Computed values

an isolated Mo adatom on Mo(110) with in-surface Cu at a concentration of 1/4 ML was studied in r²SCAN+rVV10 (remark: the added element's arrangement is assumed), where its nearest-neighbour distance to Mo at the saddle point for the most facile hop equals 2.22 Å, its adatom height at the transition state of the easiest hop, relative to the clean surface's outermost atom equals 1.74 Å, its net atomic charge from Bader analysis at the saddle of the easiest hop equals 0.04 e and its Hirshfeld spin moment (absolute value) of the diffusing adatom at the top of the lowest hopping barrier equals 0.00 μB. A Zn atom (neighbours O at 1.91, 1.92 and 1.95 Å; H at 1.77 Å; nearest metal Zn at 2.90 Å; 1.69 Å from the defect) at an O vacancy holding one H (charge -1; as H on metal; the missing O was bonded to 1 In and 3 Zn; nearest metals Zn at 1.7 Å, In at 2.0 Å, Zn at 2.3 Å, Zn at 3.1 Å and Zn at 3.2 Å) in low-density a-InGaZnO4 model with ρ = 4.75 g·cm⁻³ was studied in r2SCAN meta-GGA (remark: not checked against measurements; a learned potential made the glass; it may ionize in a larger cell; metals trap two of the electrons, and in HSE06 such forms are almost never as stable as charge +1; without the cell's charged background, about 0.2 eV higher per unit of positive charge; with the core hole its sign may differ), where its Zn 1s binding energy shift in the initial-state approximation, relative to the Zn mean in the pristine film equals 0.51 eV and its change in the atom's initial-state Zn 1s binding energy on introducing the defect equals 0.91 eV.